Crystal & Space group & Case & Theory & Magnetic moment per atom [μ_B/atom] \\
\hline
LaMnSi & No. 129 & (100) facet, 8.0 Å thick film & rVV10 & 0.59 \\